LiGaPb2O6 (space group P-31m); DFT-PBEsol; ΔHf -1.2 eV/atom
L12 MgPt₃; SCAN+rVV10; average DOS within approximately ±0.2 eV of the Fermi level 0.717 states/eV per atom; average vF 5.240 10⁵ m/s
ordered Ge₀.₁₂₅Si₀.₈₇₅ (space group P1), substitutional phosphorus impurity at the silicon site (PSi) (site 6 of 14), 1-in-28 replacement; DFT-r2SCAN; cell length a 3.868 Å; lattice constant b 8.623 Å; c-axis length 10.19 Å; average distance from the dopant site to its 4 nearest neighbors 2.361 Å; lattice volume change on a per-atom basis -0.726 %
HfFeRhAl (space group F-43m), (110) surface, 10.8 Å film; SevenNet-l3i5 (machine-learned potential); surface energy σ 1.8 J/m²
Mg4AuCu (space group I422), neutral Mg-on-Cu antisite, 48-atom cell; r2SCAN+SOC; average DOS within approximately ±0.4 eV of the Fermi level 0.328 states/eV per atom
ScSnTe (space group P4/nmm); DFT-r2SCAN; calculated E_gap 0.0 eV
ilmenite cadmium metastannate (space group R-3), neutral cadmium interstitial (Cdᵢ), 40-atom cell, μi = μi(pure element); DFT-HSE06 (remark: doubtful: it includes the strain energy of another functional's geometry); E_form 3.9 eV
CrAsSe(001) surface (space group P2₁3), 9.0 Å thick layer; DFT-r2SCAN; net magnetic moment μ 1.0 Bohr magnetons per atom